formula & space group & case & method & result \\
\hline
La3Ag3Si2Ge & P-6 & +1% biaxial strain in the (0001) plane, other dimensions held & DFT-r2SCAN & nearest-neighbor distance averaged over all atoms 2.934 Å; shortest Si–neighbor distance in the first coordination shell 2.848 Å; d_max from Si to its first coordination shell 3.143 Å \\
HfSnSe4 & Cmmm, #65 & using the TiSnSe4 cell parameters & DFT-r2SCAN & nearest-neighbor distance averaged over all atoms 2.605 Å; mean bond length between the Hf site and its 6 nearest neighbours 2.607 Å \\
Ba2TiRuO6 & Fm-3m, #225 & under +3% shear between [110] and [001] & DFT-PBE & nearest-neighbor distance averaged over all atoms 2.166 Å; shortest Ba–neighbor distance in the first coordination shell 2.814 Å; d_max from Ba to its first coordination shell 2.876 Å \\
K2Sn2CS & P3m1, #156 & under +6.75% shear between [1-100] and [0001] & DFT-PBE & nearest-neighbor distance averaged over all atoms 2.675 Å; shortest C–neighbor distance in the first coordination shell 2.282 Å; d_max from C to its first coordination shell 2.284 Å \\
Sn4SSeTe2 & - & sheet, on the lattice of Ge4SSeTe2 & rev-vdW-DF2 & nearest-neighbor distance averaged over all atoms 2.788 Å; geometric thickness (center to center of the outermost atoms) 9.262 Å; mean first-shell distance ⟨R⟩ for the Sn site 2.843 Å \\
LuCu2Si2 & I4/mmm, #139 & using the CaCu2Si2 cell parameters & DFT-PBEsol & nearest-neighbor distance averaged over all atoms 2.500 Å; mean bond length between the Lu site and its 16 nearest neighbours 3.118 Å \\
In2Al3N5 & R-3m, #166 & (0001) in-plane biaxial strain of +2.4%, no out-of-plane cell relaxation & DFT-PBE & nearest-neighbor distance averaged over all atoms 2.166 Å; shortest N–neighbor distance in the first coordination shell 2.121 Å; d_max from N to its first coordination shell 2.330 Å \\
SnGeSeTe & Pm, #6 & under +1.8% shear between [100] and [010] & r²SCAN+rVV10 & nearest-neighbor distance averaged over all atoms 2.671 Å; shortest Ge–neighbor distance in the first coordination shell 2.528 Å; d_max from Ge to its first coordination shell 2.771 Å \\
Sn5Se4Te & I-4m2, #119 & using the Pb5Se4Te cell parameters & DFT-PBEsol & nearest-neighbor distance averaged over all atoms 2.953 Å; mean bond length between the Sn site and its 4 nearest neighbours 2.974 Å \\
Fe2Co & Fmmm, #69 & (010) in-plane biaxial strain of +1.5%, no out-of-plane cell relaxation & DFT-PBEsol & nearest-neighbor distance averaged over all atoms 2.437 Å; shortest Co–neighbor distance in the first coordination shell 2.437 Å; d_max from Co to its first coordination shell 2.449 Å \\
Cu2InAlO4 & P-3m1 & on the lattice of Cu2GaAlO4 & DFT-PBE & nearest-neighbor distance averaged over all atoms 1.858 Å; mean bond length between the In site and its 6 nearest neighbours 2.093 Å \\
V2TaNbO8 & C222, #21 & (001) in-plane biaxial strain of -4.5%, no out-of-plane cell relaxation & DFT-PBE & nearest-neighbor distance averaged over all atoms 1.933 Å; shortest O–neighbor distance in the first coordination shell 1.932 Å; d_max from O to its first coordination shell 2.015 Å \\
Ru2N & R-3m & +3.6% shear strain between [0001] and [1-100] & DFT-r2SCAN & nearest-neighbor distance averaged over all atoms 2.088 Å; shortest Ru–neighbor distance in the first coordination shell 2.088 Å; d_max from Ru to its first coordination shell 2.140 Å \\
GeSi5N8 & Pm & +1.5% biaxial strain in the (001) plane, other dimensions held & DFT-PBE & nearest-neighbor distance averaged over all atoms 1.763 Å; shortest Si–neighbor distance in the first coordination shell 1.735 Å; d_max from Si to its first coordination shell 1.788 Å \\
RuCoNiAl6 & P3m1, #156 & using the RuCoNiSi6 cell parameters & DFT-PBEsol & nearest-neighbor distance averaged over all atoms 2.332 Å; mean first-shell distance ⟨R⟩ for the Al site 2.565 Å \\
TaTi3Si2Ge2 & Pmmm, #47 & (100) in-plane biaxial strain of -4.5%, no out-of-plane cell relaxation & DFT-PBE & nearest-neighbor distance averaged over all atoms 2.555 Å; shortest Ta–neighbor distance in the first coordination shell 2.602 Å; d_max from Ta to its first coordination shell 2.849 Å \\
Li2Ca2SbAs & Pmm2, #25 & under uniaxial strain of +2.4% in the [100] direction, other dimensions fixed & DFT-PBE & nearest-neighbor distance averaged over all atoms 2.763 Å; shortest Ca–neighbor distance in the first coordination shell 3.228 Å; d_max from Ca to its first coordination shell 3.491 Å \\
ZnS & F-43m, #216 & using the ZnSe cell parameters & DFT-PBEsol & nearest-neighbor distance averaged over all atoms 2.440 Å; mean bond length between the S site and its 4 nearest neighbours 2.440 Å \\
CuRu & Pm-3m, #221 & using the TiRu cell parameters & DFT-PBE & nearest-neighbor distance averaged over all atoms 2.668 Å; mean bond length between the Cu site and its 8 nearest neighbours 2.668 Å \\
HfZrSnS6 & P3m1, #156 & (0001) in-plane biaxial strain of +2%, no out-of-plane cell relaxation & PBE+D3(BJ) & nearest-neighbor distance averaged over all atoms 2.576 Å; shortest Zr–neighbor distance in the first coordination shell 2.571 Å; d_max from Zr to its first coordination shell 2.572 Å \\
Re2S3Se & - & 2D form & DFT-PBEsol & nearest-neighbor distance averaged over all atoms 2.402 Å; geometric thickness (center to center of the outermost atoms) 3.410 Å; length of lattice vector a 3.028 Å; unit-cell edge length b 5.708 Å; mean bond length between the Re site and its 6 nearest neighbours 2.433 Å \\
TiO2 & Pnma & +0.75% shear strain between [100] and [001] & DFT-PBEsol & nearest-neighbor distance averaged over all atoms 1.824 Å; shortest O–neighbor distance in the first coordination shell 1.769 Å; d_max from O to its first coordination shell 1.976 Å \\
HfZrGeTiO8 & I-4, #82 & using the HfZrGeSiO8 cell parameters & DFT-PBEsol & nearest-neighbor distance averaged over all atoms 1.845 Å; mean bond length between the Ti site and its 4 nearest neighbours 1.829 Å \\
WMoPtSi3 & Amm2 & on the lattice of WMoGeSi3 & DFT-r2SCAN & nearest-neighbor distance averaged over all atoms 2.582 Å; mean bond length between the Pt site and its 10 nearest neighbours 2.649 Å \\